Computed values

We ran DFT-PBEsol on CsKCuBrCl6 in P4/nmm and found that its calculated band gap is 0.5 eV.
When SrCaPd2CuGe3 in P1 (+2% uniaxial strain along [001], other dimensions held) is calculated with DFT-r2SCAN, the calculated band gap is 0.0 eV.
When CoNi4Cu3 in P2/m ((001)-plane biaxial strain: -1%) is calculated with PBEsol+DMFT, the calculated band gap is 0.0 eV.
We ran GW (G₀W₀@r²SCAN) on GaBPAs in R3m and found that its calculated band gap is 1.5 eV.
In the lab, unstrained LaLuO3 (perovskite, Pnma) shows an optical gap of 5.6 eV. When lanthanum lutetium oxide (LaLuO3) in P3m1 ((11-20)-plane biaxial strain: +1.6%) is calculated with HSE06@PBE, the calculated band gap is 5.9 eV.
When LiCuBi2O2S2 in P-4m2 is calculated with SG4, the calculated band gap is 0.8 eV.
When AlSe2 in P-1 is calculated with HSE06+D3, the calculated band gap is 1.8 eV.
We ran DFT-HSE06 on LiNaAl2Se4 in I-42m (in the LiAgAl2Se4 lattice) and found that its calculated band gap is 3.0 eV.
When In2Sb4N3P3 in P3m1 (in the Ga2Sb4N3P3 lattice) is calculated with DFT-HSE06, the calculated band gap is 0.0 eV.
We ran DFT-PBEsol on MnSn2 in I4/mcm (+2.4% uniaxial strain along [001], other dimensions held) and found that its calculated band gap is 0.0 eV.
We ran DFT-r2SCAN on a freestanding sheet of magnesium dodecaboride (MgB12) and found that its calculated band gap is 0.0 eV.
When TaMo15 in Pm-3m is calculated with HSE12, the calculated band gap is 0.0 eV.
When Sc4SSe5 in C2/m ([100] axis strained by +2.4%, remaining dimensions unchanged) is calculated with N12, the calculated band gap is 0.0 eV.
When NaLiTa2O6 in R3 (R3-ordered, unlike-pair fraction 46%) is calculated with SG4, the calculated band gap is 4.6 eV.
When Al2Se3S2 in Cm is calculated with optB88-vdW, the calculated band gap is 1.8 eV.
When Sr5N2Se2 in C2/m is calculated with GLLB-SC, the calculated band gap is 2.4 eV.
When SrZrSb in I4/mmm (+3.6% biaxial strain in the (001) plane) is calculated with DFT-HSE06, the calculated band gap is 0.0 eV.
When C4O2S4 in P21/c (under an applied pressure of 1 GPa) is calculated with rVV10, the calculated band gap is 2.3 eV.
When Rb2CsYF6 in Fm-3m is calculated with B3LYP, the calculated band gap is 7.4 eV.
When HfSnTe4 in P-3m1 (at 8 GPa) is calculated with HSE06+D3(BJ), the calculated band gap is 0.0 eV.
We ran DFT-PBEsol on Al7N2P2Sb3 in R3m and found that its calculated band gap is 0.0 eV.
We ran HSE06+D3(BJ) on HfPtTe4 in P2/m and found that its calculated band gap is 0.0 eV.
When tin(IV) fluoride (SnF4) in C2/c is calculated with LC-ωPBE, the calculated band gap is 10.5 eV.
When Ti2FeN in P63/mmc is calculated with DFT-r2SCAN, the calculated band gap is 0.0 eV.